Simulation summary

Nb3Au (Pm-3n), +3% (111) biaxial strain, out-of-plane dimension fixed / PBEsol / wavenumber of the lowest-lying optical phonon at the Brillouin zone centre (negative if imaginary): 72.67 cm^-1
CuSn5 (Cmmm), same cell size and shape as AgSn5 / HSE06 (remark: doubtful: it relaxed to a cell whose proportions differ from the given one's by over 8%) / wavenumber of the lowest-lying optical phonon at the Brillouin zone centre (negative if imaginary): -52.37 cm^-1
rock-salt NbC (Fm-3m), +1.5% uniaxial strain along [111] / r²SCAN / wavenumber of the lowest-lying optical phonon at the Brillouin zone centre (negative if imaginary): 500.1 cm^-1
K2Mg2PBi (P4mm) / PBEsol / wavenumber of the lowest-lying optical phonon at the Brillouin zone centre (negative if imaginary): 79.33 cm^-1
KAg3ZrSe4 (P-43m), uniaxial strain ε = +0.8% along [110] / PET-OMat-S (machine-learned potential) / wavenumber of the lowest-lying optical phonon at the Brillouin zone centre (negative if imaginary): 38.26 cm^-1
AuCu4 (I4/m) / WC / wavenumber of the lowest-lying optical phonon at the Brillouin zone centre (negative if imaginary): 125.2 cm^-1
Rh2CdIn3 (Fmmm) / PBEsol / wavenumber of the lowest-lying optical phonon at the Brillouin zone centre (negative if imaginary): 23.49 cm^-1
CuPt-ordered Ga2AsP (R3m) / PBEsol / wavenumber of the lowest-lying optical phonon at the Brillouin zone centre (negative if imaginary): 67.56 cm^-1 / average κL at 300 K: 36.42 W m⁻¹ K⁻¹ / κL (⊥ c, 300 K): 37.73 W m⁻¹ K⁻¹ / c-axis κ_lat at 300 K: 33.81 W m⁻¹ K⁻¹ / average κL at 300 K (isotopically pure): 37.32 W m⁻¹ K⁻¹; vs lab value: GaP0.5As0.5 (alloy, F-43m): thermal conductivity 0.14 W/(cm K) (polycrystal, 273 K, Te-, Se- or Si-doped, n = 2-4e18 cm-3)
diarsenic trioxide (As2O3) (Fdd2) / r²SCAN / wavenumber of the lowest-lying optical phonon at the Brillouin zone centre (negative if imaginary): 42.92 cm^-1 / mean high-frequency relative permittivity: 3.179 / directionally averaged long-wavelength refractive index: 1.783; vs lab value: As2O3 (phase not stated): refractive index 1.755 (at 589 nm, cation coordination 3, mean if anisotropic)
HfSe (P-6m2) / r²SCAN / wavenumber of the lowest-lying optical phonon at the Brillouin zone centre (negative if imaginary): 209.2 cm^-1
Ag2MgGeTe4 (I-42m), same cell size and shape as K2MgGeTe4 / r²SCAN / wavenumber of the lowest-lying optical phonon at the Brillouin zone centre (negative if imaginary): -72.16 cm^-1
WMoSe4 (R3m), on the lattice of WMoS4 / rVV10 / wavenumber of the lowest-lying optical phonon at the Brillouin zone centre (negative if imaginary): 40.91 cm^-1
AgZn2Ga (R3m) / HSE06 / wavenumber of the lowest-lying optical phonon at the Brillouin zone centre (negative if imaginary): 58.82 cm^-1
dimanganese boride (Mn2B) (I4/mcm), (100) biaxial strain, ε = +1% / MACE-MPA-0 (machine-learned potential) / wavenumber of the lowest-lying optical phonon at the Brillouin zone centre (negative if imaginary): 109.3 cm^-1
Zr6Al2GaC3 (C2/m), (001) biaxial strain, ε = -2% / PBEsol / wavenumber of the lowest-lying optical phonon at the Brillouin zone centre (negative if imaginary): 95.91 cm^-1
Rb2PtSe2 (Immm) / B3LYP / wavenumber of the lowest-lying optical phonon at the Brillouin zone centre (negative if imaginary): 46.04 cm^-1
Na2SiS3 (Cmc21) / r2SCAN+D3(BJ)-ATM / wavenumber of the lowest-lying optical phonon at the Brillouin zone centre (negative if imaginary): 72.32 cm^-1 / mean high-frequency relative permittivity: 3.546 / directionally averaged long-wavelength refractive index: 1.883
Zr2Ta2C3Si (Imm2) / PET-MAD-S 1.6 (machine-learned potential) / wavenumber of the lowest-lying optical phonon at the Brillouin zone centre (negative if imaginary): 50.55 cm^-1
BaSrPtBr (P21/m) / PBEsol / wavenumber of the lowest-lying optical phonon at the Brillouin zone centre (negative if imaginary): 48.65 cm^-1
RuPt2Al4 (R-3m), uniaxial strain ε = +1% along [0001] / r²SCAN / wavenumber of the lowest-lying optical phonon at the Brillouin zone centre (negative if imaginary): 96.31 cm^-1
Na2CdZnP2 (P-6m2) / PET-OMat-S (machine-learned potential) / wavenumber of the lowest-lying optical phonon at the Brillouin zone centre (negative if imaginary): -35.70 cm^-1
LaIr2 (Fd-3m), on the lattice of NdIr2 / PBEsol / wavenumber of the lowest-lying optical phonon at the Brillouin zone centre (negative if imaginary): 52.37 cm^-1
V6RuPd (Pm-3) / PBEsol / wavenumber of the lowest-lying optical phonon at the Brillouin zone centre (negative if imaginary): 148.7 cm^-1 / λ: 0.290 / electron mean free path (EMFP) at 300 K: 4.896 nm
CsBaSb (P4/nmm) / r²SCAN / wavenumber of the lowest-lying optical phonon at the Brillouin zone centre (negative if imaginary): 22.26 cm^-1